the reaction Rh(hfac)* + O* → Rh* + CF<sub>3</sub>C(O)<sub>2</sub>CHC(CF<sub>3</sub>)O* on Rh(100) (hfac: hexafluoroacetylacetonate) was studied in harmonic transition-state theory on r2SCAN+rVV10//rev-vdW-DF2 (remark: the same calculation in rev-vdW-DF2 missed its lab check on barriers; the saddle is only one stage's, and another may be higher; the barrier may be too low, as DFT didn't follow the whole path; the barrier may be far too high, as the path may not begin at the reactant's lowest pose; DFT didn't follow the whole path), where its log10(k<sub>rev</sub>/s⁻¹) at 300 °C, per site at unit coverages equals 5.2.

Within harmonic transition-state theory on rev-vdW-DF2, the reaction CoCp2* → Co(cyclo[CCHCHCHCH])(Cp)* + H* on Co/Si-terminated CoSi(100) (remark: this method missed its lab check on barriers; an adsorbate's ring lies on the surface, and has nearly left its metal) is found to have a log10(k<sub>rev</sub>/s⁻¹) at 300 °C, per site at unit coverages of 1.1.

Within harmonic transition-state theory on RPBE//rev-vdW-DF2, the reaction Zr(N(CH3)2)3(Cp)* → Zr(cyclo[CCHCHCHCH])(N(CH3)2)3* + H* on Al-terminated D023-ZrAl3(110) is found to have a log10(k<sub>rev</sub>/s⁻¹) at 300 °C, per site at unit coverages of 3.2 and a base-10 logarithm of the reactive sticking coefficient at 300 °C of -18.3.

the reaction HfCp2N* + H* → HfCpN* + CpH* on Hf/N-terminated HfN(100) was studied in harmonic transition-state theory on optB88-vdW//rev-vdW-DF2 (remark: the same calculation in rev-vdW-DF2 missed its lab check on barriers; the saddle is only one stage's, and another may be higher; the barrier may be far too high, as the path may not begin at the reactant's lowest pose; DFT didn't follow the whole path), where its log10(k<sub>rev</sub>/s⁻¹) at 300 °C, per site at unit coverages equals 0.2.

the dissociation of adsorbed SiH<sub>2</sub>Cl<sub>2</sub> into adsorbed SiH<sub>2</sub>Cl and Cl on the Si-terminated C54-TiSi<sub>2</sub>(111) surface precovered with 1.7 C<sub>6</sub>H<sub>6</sub>/nm² (surface cell area 1.82 nm²) was studied in harmonic transition-state theory on r2SCAN+rVV10//rev-vdW-DF2 (remark: the same calculation in rev-vdW-DF2 missed its lab check on clean surfaces' barriers; the saddle has no imaginary mode on a rigid slab), where its log10(k<sub>rev</sub>/s⁻¹) at 300 °C, per site at unit coverages equals 6.9 and its log10 of the reactive sticking coefficient at 300 °C, neglecting site blocking by the layer equals -0.9.

Within harmonic transition-state theory on optB88-vdW//rev-vdW-DF2, splitting of Pt(PF<sub>3</sub>)* into Pt* and PF<sub>3</sub>* on Si-terminated PtSi(011), indexed with b < a < c, precovered by 10.1 Si per square nanometre (surface cell area 1.58 nm²) (remark: the same calculation in rev-vdW-DF2 missed its lab check on clean surfaces' barriers; the surface itself rearranges; the saddle has no imaginary mode on a rigid slab) is found to have a log10(k<sub>rev</sub>/s⁻¹) at 300 °C, per site at unit coverages of 7.4.

*CH<sub>3</sub>CH(CH<sub>3</sub>)OH → *CH<sub>3</sub>C(CH<sub>3</sub>)OH + *H over Pt(111) was studied in harmonic transition-state theory on RPBE//rev-vdW-DF2 (remark: further bonds break past the saddle), where its log10(k<sub>rev</sub>/s⁻¹) at 300 °C, per site at unit coverages equals 9.9 and its base-10 logarithm of the reactive sticking coefficient at 300 °C equals -8.1.

the reaction HI* → H* + I* on Ru(0001) precovered with 2.9 CH2CHCH2 per nm² (1.02 nm² cell) was studied in harmonic transition-state theory on RPBE//rev-vdW-DF2, where its log10(k<sub>rev</sub>/s⁻¹) at 300 °C, per site at unit coverages equals -6.2.

the reaction Al(CH2CHCH2)I2* → AlI2* + CH2CHCH2* on Al-terminated NiAl(100) was studied in harmonic transition-state theory on optB88-vdW//rev-vdW-DF2 (remark: the same calculation in rev-vdW-DF2 missed its lab check on barriers; an adsorbate has partly split), where its log10(k<sub>rev</sub>/s⁻¹) at 300 °C, per site at unit coverages equals 5.4.

Within harmonic transition-state theory on r2SCAN+rVV10//rev-vdW-DF2, the Langmuir–Hinshelwood step cyclo[C(CH<sub>2</sub>CH<sub>2</sub>)CHCHCHCH](a) + O(a) → cyclo[C(CH<sub>2</sub>CH)CHCHCHCH](a) + OH(a) over Ir(100) (remark: the same calculation in rev-vdW-DF2 missed its lab check on barriers) is found to have a log10(k<sub>rev</sub>/s⁻¹) at 300 °C, per site at unit coverages of 3.1.

Within harmonic transition-state theory on optB88-vdW//rev-vdW-DF2, the surface reaction SiH<sub>2</sub>I<sub>2</sub>_ad → SiH<sub>2</sub>I_ad + I_ad on Si-terminated Mo<sub>3</sub>Si(110) in the presence of 8.9 coadsorbed Cl per nm² (surface cell area 1.35 nm²) (remark: the same calculation in rev-vdW-DF2 missed its lab check on clean surfaces' barriers; the layer rearranges into a higher form than its reference, and a lower one may exist) is found to have a log10(k<sub>rev</sub>/s⁻¹) at 300 °C, per site at unit coverages of 0.1 and a log10 of the reactive sticking coefficient at 300 °C, neglecting site blocking by the layer of -28.7.

the reaction Al(C2H5)2(Cp)* → Al(C2H5)(Cp)* + C2H5* on Al/Cu-terminated η2-CuAl(001) (axes b < c < a) was studied in harmonic transition-state theory on optB88-vdW//rev-vdW-DF2 (remark: the same calculation in rev-vdW-DF2 missed its lab check on barriers), where its log10(k<sub>rev</sub>/s⁻¹) at 300 °C, per site at unit coverages equals 8.3 and its base-10 logarithm of the reactive sticking coefficient at 300 °C equals 0.0.

CoCl<sub>2</sub>* decomposition to CoCl* + Cl* over Al/Co-terminated CoAl(110) with 17.6 atoms/nm² of predeposited cobalt (surface cell area 0.91 nm²) was studied in harmonic transition-state theory on RPBE//rev-vdW-DF2 (remark: may include the slab's own magnetism; an adsorbed state may be short-lived; the barrier may be too high, as the path starts above the reactants' lowest state), where its log10(k<sub>rev</sub>/s⁻¹) at 300 °C, per site at unit coverages equals 7.8.

Within harmonic transition-state theory on optB88-vdW//rev-vdW-DF2, AlH(CH<sub>3</sub>)<sub>2</sub>* + CuCl* → AlH(CH<sub>3</sub>)<sub>2</sub>Cl* + Cu* on Al/Cu-terminated θ-CuAl<sub>2</sub>(101) (remark: the same calculation in rev-vdW-DF2 missed its lab check on barriers; a bond is so stretched that an adsorbate may be little more than its pieces; further bonds break past the saddle) is found to have a log10(k<sub>rev</sub>/s⁻¹) at 300 °C, per site at unit coverages of 9.7.

the reaction SiHI3* → SiI3* + H* on Ni/Si-terminated NiSi(010) (axes b < a < c) was studied in harmonic transition-state theory on r2SCAN+rVV10//rev-vdW-DF2 (remark: the same calculation in rev-vdW-DF2 missed its lab check on barriers; an adsorbate has partly split; no saddle was found on the path; a reactant or product has no intact minimum), where its log10(k<sub>rev</sub>/s⁻¹) at 300 °C, per site at unit coverages equals 9.7.

Within harmonic transition-state theory on optB88-vdW//rev-vdW-DF2, the reaction SiH2I2* → SiHI2* + H* on Si/Ti-terminated Ti5Si3(0001) (remark: the same calculation in rev-vdW-DF2 missed its lab check on barriers; the program warned about an electronic state; the barrier may be too low, as DFT didn't follow the whole path; it probably has a faster way to split) is found to have a log10(k<sub>rev</sub>/s⁻¹) at 300 °C, per site at unit coverages of -1.1 and a base-10 logarithm of the reactive sticking coefficient at 300 °C of 0.0.